## low-density a-InGaZnO4 (ρ = 4.75 g/cm³), O atom (bonded to 1 In and 2 Ga at 1.85 to 2.24 Å), defect-free, quenched sample 2
LAK on r2SCAN geometries results
remark: such values missed their lab check; a learned potential made the glass
¹⁷O quadrupole coupling C_Q (eQV_zz/h): -4.63 MHz

## amorphous mixed oxide of indium, gallium and zinc in the atomic proportions 2:1:1, O atom (bonded to 3 In; 2.67 Å from the defect) at interstitial H (charge -1; as a hydroxyl; nearest metals Ga at 2.4 Å, In at 2.7 Å, In at 2.7 Å, In at 2.8 Å and In at 2.8 Å)
LAK on r2SCAN geometries results
remark: such values missed their lab check; a learned potential made the glass; metals trap two of the electrons, and in HSE06 such forms are almost never as stable as charge +1
¹⁷O quadrupole coupling C_Q (eQV_zz/h): 4.17 MHz

## indium gallium oxide (amorphous, 2 In per 1 Ga), O atom (bonded to 2 In and 2 Ga; to 3 In and 1 Ga without the defect; 2.69 Å from the defect) at interstitial H (charge +1; as a hydroxyl; nearest metals Ga at 2.3 Å, Ga at 2.5 Å, In at 2.7 Å, In at 3.1 Å and In at 3.3 Å)
HSE06 on r2SCAN geometries results
remark: such values missed their lab check; a learned potential made the glass; includes a lasting rearrangement of the glass
¹⁷O quadrupole coupling C_Q (eQV_zz/h): -1.83 MHz

## amorphous mixed oxide of indium, gallium and zinc in the atomic proportions 5:1:6, O atom (bonded to 3 In and 1 Zn; 3.32 Å from the defect) at interstitial H (charge -1; as H on metal; nearest metals In at 1.9 Å, Zn at 1.9 Å, Zn at 2.4 Å, In at 2.5 Å and Ga at 3.2 Å)
LAK on r2SCAN geometries results
remark: such values missed their lab check; a learned potential made the glass; usually not the lowest form at this charge
¹⁷O quadrupole coupling C_Q (eQV_zz/h): 1.63 MHz

## amorphous In-Ga-Zn oxide (In:Ga:Zn = 3:1:2), O atom (bonded to 3 In and 1 Zn at 1.99 to 2.31 Å), defect-free, quenched sample 7
r2SCAN meta-GGA results
remark: such values missed their lab check; a learned potential made the glass
¹⁷O quadrupole coupling C_Q (eQV_zz/h): 2.68 MHz
electric field gradient asymmetry parameter: 0.84

## amorphous mixed oxide of indium, gallium and zinc in the atomic proportions 2:2:1, O atom (bonded to 2 Ga and 1 Zn at 1.80 to 1.99 Å), defect-free, quenched sample 4
r2SCAN meta-GGA results
remark: such values missed their lab check; a learned potential made the glass
¹⁷O quadrupole coupling C_Q (eQV_zz/h): 4.81 MHz
electric field gradient asymmetry parameter: 0.77

## amorphous mixed oxide of indium, gallium and zinc in the atomic proportions 1:2:1, O atom (bonded to 2 In and 1 Ga; 3.96 Å from the defect) at an O vacancy holding one H (charge -1; as H on metal; the missing O was bonded to 2 In and 1 Ga; nearest metals Ga at 1.6 Å, In at 1.9 Å, In at 2.3 Å, In at 3.2 Å and Zn at 3.3 Å)
r2SCAN meta-GGA results
remark: such values missed their lab check; a learned potential made the glass; metals trap two of the electrons, and in HSE06 such forms are almost never as stable as charge +1
¹⁷O quadrupole coupling C_Q (eQV_zz/h): 5.59 MHz
electric field gradient asymmetry parameter: 0.60

## indium zinc oxide (amorphous, 1 In per 1 Zn), O atom (bonded to 3 In and 1 Zn at 1.94 to 2.21 Å), defect-free, quenched sample 1
LAK on r2SCAN geometries results
remark: such values missed their lab check; a learned potential made the glass
¹⁷O quadrupole coupling C_Q (eQV_zz/h): 1.41 MHz

## amorphous mixed oxide of indium, gallium and zinc in the atomic proportions 2:3:1, O atom (bonded to 2 In and 1 Ga at 1.86 to 2.12 Å), defect-free, quenched sample 2
LAK on r2SCAN geometries results
remark: such values missed their lab check; a learned potential made the glass
¹⁷O quadrupole coupling C_Q (eQV_zz/h): 4.76 MHz

## amorphous In-Ga-Zn oxide (In:Ga:Zn = 2:1:2), O atom (bonded to 1 In and 3 Zn; 3.73 Å from the defect) at interstitial H (charge +1; as a hydroxyl; nearest metals Ga at 2.3 Å, Ga at 2.3 Å, Zn at 2.7 Å, In at 2.8 Å and Zn at 3.0 Å)
r2SCAN meta-GGA results
remark: such values missed their lab check; a learned potential made the glass
¹⁷O quadrupole coupling C_Q (eQV_zz/h): -3.42 MHz
electric field gradient asymmetry parameter: 0.37

## amorphous In-Ga-Zn oxide (In:Ga:Zn = 10:1:1), O atom (neighbours In at 2.14 Å (which has 5 O), In at 2.17 Å (5 O), In at 2.22 Å (5 O), In at 2.31 Å (6 O); 2.76 Å from the defect) at an O vacancy holding one H (charge +1; as H on metal; the missing O was bonded to 2 In and 1 Ga; nearest metals Ga at 2.0 Å, In at 2.4 Å, In at 2.7 Å, In at 3.1 Å and In at 3.3 Å)
LAK on r2SCAN geometries results
remark: such values missed their lab check; a learned potential made the glass; the sign means little, as η is near 1
¹⁷O quadrupole coupling C_Q (eQV_zz/h): 2.46 MHz
electric field gradient asymmetry parameter: 0.90